First-principles data

rhombohedral Ca2MnWO6 (No. 146) by r²SCAN+U -> E_f -2.76 eV per atom
C15 HfW2 (Fd-3m) by r2SCAN meta-GGA -> E_f -0.17 eV per atom